First-principles data

- beta-carborundum, substitutional zinc impurity at the silicon site, 3C polytype, charge -1, spin 1/2, about C3v symmetry, nucleus: Si with 4 C at 1.88 to 1.89 Å, 3.43 Å from the atom with the most spin, mean of 3 alike: DD-PBE0 on HSE06 geometries (remark: the isotropic part lacks core polarization) isotropic ²⁹Si hyperfine parameter A_iso 3.15 MHz, silicon-29 dipolar hyperfine coupling constant (A∥ − A_iso)/2 -0.27 MHz